Calculated properties

r2SCAN run on amorphous InGaZnO4, Ga atom (neighbours O at 1.85, 1.87, 1.89 and 1.95 Å; nearest metal Zn at 3.12 Å; 3.78 Å from the defect) at an O vacancy (charge +2; the missing O was bonded to 3 In and 1 Ga; nearest metals In at 2.2 Å, Ga at 2.2 Å, In at 2.4 Å, In at 2.9 Å and Zn at 3.5 Å) (remark: not checked against measurements; a learned potential made the glass; without the cell's charged background, about 0.2 eV higher per unit of positive charge; with the core hole its sign may differ) finished: Ga 1s BE shift (initial state only) vs. mean Ga BE of the defect-free film = 0.90 eV, Ga 1s binding energy shift in the initial-state approximation, relative to the same atom without the defect = 0.43 eV